lithium chloride (LiCl) in F-43m, point defect Zn_Li, 1 in every 27 substituted | PBEsol | substitution energy E_sub: 3.8 eV
NiAs-type magnesium selenide, (10-10) surface, 10.0-Å-thick slab | LDA | ionization energy: 6.3 eV